* BaCu8Sc in R3m, compare: mixture: LDA against the same mixture formation energy with respect to competing phases (LDA) 109 meV atom⁻¹
* CCuLa in P42/mmc, compare: mixture: LDA against the same mixture formation energy with respect to competing phases (LDA) 104 meV atom⁻¹
* Na4BaO3 in R-3, compare: mixture: LDA against the same mixture formation energy with respect to competing phases (LDA) 50 meV atom⁻¹
* GaTi2Zr in Cmcm, compare: mixture: LDA against the same mixture formation energy with respect to competing phases (LDA) 17 meV atom⁻¹